With r²SCAN ΔSCF on r²SCAN+rVV10 geometries, we obtain for a surface Zr atom (bonded to 6 O, and to Xe of the adsorbate; 1.2 Å below the adsorbate-free surface's top heavy atom) beside reacted XeF2 (split into Xe (on Zr) and 2 × F (on Zr)) on pristine monoclinic ZrO₂(1̄11) (θ = 0.75 nm⁻²) (remark: its lab check passed, but had no case like this; other products may be lower; less sure for a transition metal in a compound) a Zr 3d5/2 core-level shift with respect to the substrate line of 0.10 eV, an initial-state Zr 3d5/2 chemical shift referenced to the substrate signal of 0.08 eV and a core-hole screening contribution to the Zr 3d5/2 BE shift relative to the substrate signal of 0.02 eV.